Formula & Case & Functional & Remark & Result \\
\hline
reaction SiCl$_{3}$OH* → SiCl$_{3}$* + OH* on Mo/Si-terminated tetragonal MoSi$_{2}$(110) & - & optB88-vdW//rev-vdW-DF2 & not checked against measurements & Δ$_{r}$E for separately adsorbed species 0.22 eV \\
dissociation of Al(CH$_{3}$)$_{3}$* into Al(CH$_{3}$)$_{2}$* and CH$_{3}$* on the Al/Rh-terminated RhAl(110) surface precovered with 15.8 Rh atoms per nm² & 1.01 nm² cell & r2SCAN+rVV10//rev-vdW-DF2 & this method puts whole depositions too far uphill; a bond is so stretched that an adsorbate may be little more than its pieces; an adsorbed state may be short-lived; it may split as it lands & Δ$_{r}$E for separately adsorbed species -0.18 eV \\
decomposition of adsorbed Ir(acac)(CO) to adsorbed Ir(CO) and adsorbed acetylacetonate on the (100) surface of iridium & acac: acetylacetonate & rev-vdW-DF2 & this method puts whole depositions too far uphill & Δ$_{r}$E for separately adsorbed species -0.05 eV \\
Si$_{3}$H$_{8}$* → SiH$_{3}$SiH$_{2}$SiH$_{2}$* + H* step on CsCl-type RuSi(110) with Ru/Si termination and a tmm precoverage of 2.1 nm⁻² & 0.97 nm² cell, tmm: trimethylenemethane & RPBE//rev-vdW-DF2 & not checked against measurements; an adsorbate has partly split; it may split as it lands; the surface itself rearranges & Δ$_{r}$E for separately adsorbed species -0.24 eV \\
*CH$_{3}$C(CH$_{2}$)CH$_{3}$ → *CH$_{3}$C(CH$_{2}$)CH$_{2}$ + *H on the Hf/N-terminated HfN(100) facet & - & r2SCAN+rVV10//rev-vdW-DF2 & not checked against measurements & Δ$_{r}$E for separately adsorbed species -0.74 eV \\
the reaction SiHCl* → SiH* + Cl* on Si/Ti-terminated Ti5Si3(0001) & - & optB88-vdW//rev-vdW-DF2 & not checked against measurements; the program warned about an electronic state & Δ$_{r}$E for separately adsorbed species -1.07 eV \\
the reaction H2O* → OH* + H* on Ru(10-15) precovered with 5.9 C2H5 per nm² & 1.35 nm² cell & r2SCAN+rVV10//rev-vdW-DF2 & not checked against measurements; the layer rearranges into a lower form than its reference; the layer has a lower arrangement that the search missed; the search may have missed a lower arrangement of the layer & Δ$_{r}$E for separately adsorbed species -0.78 eV \\
OH-terminated amorphous SiO$_{2}$ (4.1 OH/nm²) & reaction O-H* + O-Ni(iPr-amd)* → (O)2Ni* + HiPr-amd (later ligand exchange; following O-H* + Ni(iPr-amd)2 → O-Ni(iPr-amd)* + HiPr-amd; the grafted Ni is bonded to one O of the surface; iPr-amd = N,N'-diisopropylacetamidinato), 1.45 nm² cell & r2SCAN+rVV10 & not checked against measurements; one patch of a glass that a learned potential made & overall reaction energy to separated products, best site found 2.01 eV \\
reaction of adsorbed Ti(CH$_{3}$)$_{2}$ with adsorbed hydrogen to form adsorbed Ti(CH$_{3}$) and adsorbed CH$_{4}$ on Si/Ti-terminated C54-TiSi$_{2}$(131), with cell axes ordered a < b < c & - & RPBE//rev-vdW-DF2 & this method puts whole depositions too far uphill & Δ$_{r}$E for separately adsorbed species 0.38 eV \\
reaction Ta((CH3)3CN)(N(CH3)2)3* → Ta(N(CH3)2)3* + (CH3)3CN* on N-terminated ε-TaN(10-11) & - & r2SCAN+rVV10//rev-vdW-DF2 & this method puts whole depositions too far uphill & Δ$_{r}$E for separately adsorbed species -1.48 eV \\
Si(100)-(2×1), with one H on each dimer atom & reaction Si-H* + MnCp2 → Si-Mn(C5H5)* + CpH (ligand exchange on a hydrogen-ended surface), 1.18 nm² cell & r2SCAN+rVV10 & not checked against measurements; the path was followed in a higher electronic state & E(adsorbed products) − E(separated reactants), before desorption -0.69 eV; energy needed to release the adsorbed product into the gas phase 0.90 eV \\
OH-terminated amorphous InGaZnO$_{4}$ (6.9 OH/nm²) & reaction O-H* + Ta(NMe2)5 → O-Ta(NMe2)4* + HNMe2 (first ligand exchange), 1.16 nm² cell & HSE06-D3(BJ)//r2SCAN+rVV10 & not checked against measurements; one patch of a glass that a learned potential made; other bonds change too & reaction energy after desorption of the gaseous product, relative to the separated reactants -2.54 eV; E(adsorbed products) − E(separated reactants), before desorption -3.05 eV; energy needed to release the adsorbed product into the gas phase 0.50 eV \\
the reaction CHNH2* → CNH2* + H* on Al/Ru-terminated RuAl(110) & - & rev-vdW-DF2 & not checked against measurements & Δ$_{r}$E for separately adsorbed species -0.74 eV \\
reaction SiCl* → Cl* + Si* on Si-terminated tetragonal WSi2(112) precovered with 14.5 Si per nm² & 1.24 nm² cell & optB88-vdW//rev-vdW-DF2 & not checked against measurements; the surface itself rearranges; the layer rearranges into a lower form than its reference; the search may have missed a lower arrangement of the layer & Δ$_{r}$E for separately adsorbed species -0.30 eV \\
diamond(100)-(2×1):H, one H on each dimer atom & etch step (*C)2(*CH)CH → the surface without it + CH2(g) (CH2 leaving, with its neighbour's H), 1.01 nm² cell & RPBE//r2SCAN+rVV10 & r2SCAN+rVV10 missed its lab check on desorption; for the first to leave a perfect terrace; its electronic state is in doubt; other bonds change too & ΔE$_{rxn}$ including desorption of the products 9.73 eV \\
CH$_{3}$N(C)CHCHO(a) → CH$_{3}$N(C)CHCO(a) + H(a) on the Co(0001) facet & - & RPBE//rev-vdW-DF2 & not checked against measurements & Δ$_{r}$E for separately adsorbed species -0.05 eV \\
reaction Hf(N(CH3)2)3(Cp)* → Hf(CH3NCH2)(N(CH3)2)2(Cp)* + H* on Si-terminated HfSi(210) (axes b < c < a) & - & r2SCAN+rVV10//rev-vdW-DF2 & this method puts whole depositions too far uphill & Δ$_{r}$E for separately adsorbed species -0.43 eV \\
reaction Al(dmap)(CH3)* → Al(dmap)* + CH3* on Al-terminated Ni2Al3(10-11) & dmap: 1-dimethylamino-2-propoxide & r2SCAN+rVV10//rev-vdW-DF2 & this method puts whole depositions too far uphill & Δ$_{r}$E for separately adsorbed species -0.02 eV \\
AlH(CH$_{3}$)$_{2}$Cl* → Al(CH$_{3}$)$_{2}$Cl* + H* on Al/Cu-terminated η2-CuAl(001) (axes b < c < a) & - & RPBE//rev-vdW-DF2 & this method puts whole depositions too far uphill & Δ$_{r}$E for separately adsorbed species 0.17 eV \\
surface step CH$_{2}$CHCHO* + O* → CH$_{2}$CHCO* + OH* on the (111) face of nickel & - & rev-vdW-DF2 & not checked against measurements & Δ$_{r}$E for separately adsorbed species 0.19 eV \\
elementary step HCOOH* → CHOH* + O* on Rh(211) precovered with 1.7 cyclopentadienyl groups per nm² & 1.78 nm² cell & optB88-vdW//rev-vdW-DF2 & not checked against measurements; the search may have missed a lower arrangement of the layer & Δ$_{r}$E for separately adsorbed species -0.24 eV \\
clean InP(110) surface & etch step *PH2 + *PH → *P + PH3(g) (PH3 forming from PH2 and a neighbouring PH; once the site has reacted with 3 HF), 1.47 nm² cell & ωB97M-V//r2SCAN+rVV10 & not checked against measurements; other bonds change too; the initial surface may have a lower form; the reference surface relaxed to a lower form & reaction energy (to separated products), optimal site found 1.31 eV \\
CH$_{3}$CH$_{2}$OH* decomposition to CH$_{3}$CHOH* + H* over Mo(110) in the presence of coadsorbed ethylcyclopentadienyl (EtCp) at 2.3 nm⁻² & 1.75 nm² cell & RPBE//rev-vdW-DF2 & not checked against measurements & Δ$_{r}$E for separately adsorbed species -0.10 eV \\
Nb$_{2}$O$_{5}$ (amorphous) & reaction Nb-O + NH3 → Nb-NH2 + H-O of one molecule with one Nb-O bond, at one 2 Å bond picked as typical, with the attacked Nb bonded to 6 O, and the leaving O to 2 Nb at an angle of 148° to the bond & PBE0-D3(BJ) on r2SCAN+rVV10 geometries & the same calculation in r2SCAN+rVV10 missed its lab check on reaction energies; a learned potential made the glass; other bonds change too; the search is unsure in glasses with a metal; the attacked bond doesn't fully break & overall reaction energy from the free gas molecule and guest-free glass to the product (negative if downhill) 0.44 eV \\